We ran DFT-r2SCAN on Hf7N7Te3 (P-3) and found that its crystal density is 10.12 g/cm³, its cohesive energy of the solid is 6.61 eV per atom and its D(EF) is 0.142 per eV per atom.
When a (0001) slab of Lu2C (P-3m1, #164) is calculated with DFT-r2SCAN, the surface energy σ is 0.86 J/m².